Simulation summary

With r2SCAN molecular dynamics, we obtain for one impact of a neutral 50 eV Ar atom on initially clean Si(100)-p(2×2) buckled-dimer surface with F at a coverage of 13.5 × 10¹⁴ cm⁻² (incident along the normal, on a line that passes 1.99 Å from F 0.9 Å above the top and 1.23 Å from F 0.2 Å below the top, slab at 0 K, depths below the host's highest atom, negative above it) (remark: one trajectory, not a mean) a potential energy gain after 22.5 fs of 8.64 eV, a potential energy gain after 27.5 fs of 6.39 eV, a potential energy gain after 83.5 fs of 27.32 eV, a potential energy gain after 226.3 fs of 23.34 eV, a potential energy gain after 445.3 fs of 20.04 eV and a potential energy gain after 697.3 fs of 14.10 eV.
Calculations on CH₃C(C)CH* dissociation into CH₃CCH* and C* on the Al/Ru-terminated RuAl(110) surface with harmonic transition-state theory on RPBE//rev-vdW-DF2 yield a base-10 logarithm of the forward reaction rate constant in s⁻¹ at 200 °C of 3.7, a base-10 logarithm of the forward reaction rate constant in s⁻¹ at 300 °C of 5.4, a base-10 logarithm of the forward reaction rate constant in s⁻¹ at 400 °C of 6.6 and a log10 of the reverse rate constant in s⁻¹ at 300 °C, per site at unit coverages of 0.2.
Calculations on Re diffusion along the coincidence interface of Ru(0001) with Ti-terminated TiN(111) (matched at 16:13 surface cells, rotated by 13.9°, TiN strained by 0.3% and 0.3%) with r2SCAN (remark: this method missed its lab check; an idealized interface) yield an energy difference between substitutional Re and the most stable state of Re there of 0.00 eV and an energy of the Re_Ru–v_Ru pair above the most favourable Re configuration there of 1.71 eV.
With r2SCAN-D4/SMD//B3LYP-D4, we obtain for the reaction of HF with AlF₂(H₂O)–NHAl(OH)₂(H₂O) (model compound for AlN) that cleaves the Al–N linkage in aqueous solution (3 further explicit waters, etchant at 1 mol/L, a path on which the metal first binds the new group) (remark: this method missed its lab check; the change with temperature is unreliable; the metal has fewer neighbors than in many solids, so may react far more easily than its film; the metal may hold too few waters; ωB97M-V's barriers on metals are below measured ones; forms with a further bridge, which can be much lower, were left out) a common logarithm of the transition-state theory (TST) rate per bond per second in 1 molar etchant at 80 °C of 6.2.
Calculations on the Nᵢ-V(Al) associate in Al3 Zr1 in I4/mmm, No. 139 (vacancy on the 4e Al site, D023 structure) with r2SCAN (remark: not checked against measurements) yield a formation energy above that of the most favorable N site, at the Al-rich extreme where the formation energy of a native defect falls to zero of 1.99 eV, a formation energy above that of the most favorable N site, at the Zr-rich extreme where the formation energy of a native defect falls to zero of 0.25 eV and a formation energy above that of the most favorable N site, for chemical potentials at the middle of their allowed range of 0.72 eV.
Calculations on Hf(NH₃)Br₂(ads) → HfBr₂(ads) + NH₃(ads) on mixed-terminated (Hf/N) HfN(100) with rev-vdW-DF2 (remark: this method puts whole depositions too far uphill) yield an energy of reaction with all species adsorbed separately of -0.08 eV.
With transition-state theory on RPBE//r2SCAN+rVV10, we obtain for the reaction W(CO)5* → W(CO)4* + CO* (further dissociation; following W(CO)6 → W(CO)5* + CO*; the grafted W is bonded to three Co of the surface) on bare Co(0001) (0.84 nm² cell) (remark: not checked against measurements; the saddle may be that of another motion) a log10(k/s⁻¹) from the start of the reaction path at 100 °C of 9.6, a log10(k/s⁻¹) from the start of the reaction path at 200 °C of 10.4, a log10(k/s⁻¹) from the start of the reaction path at 300 °C of 10.9 and a log10(k/s⁻¹) from the start of the reaction path at 400 °C of 11.2.
With r2SCAN+rVV10//rev-vdW-DF2, we obtain for NH3 adsorbed on Mo(321) precovered with 1.2 PhEt per nm² (1.67 nm² cell, PhEt: ethylbenzene) (remark: the same calculation in rev-vdW-DF2 missed its lab check on clean surfaces) an Ead (negative = bound) of -1.10 eV.